Calculated properties

Formula; Space group; Case; Method; Remark; Formation energy (charge +1, Fermi level at VBM) [eV]
ZnSe2O5; Pbcn; In on Zn's site, in equilibrium with the phases into which the crystal would decompose; r2SCAN with HSE06 band edges; further charges may be stable; -1.46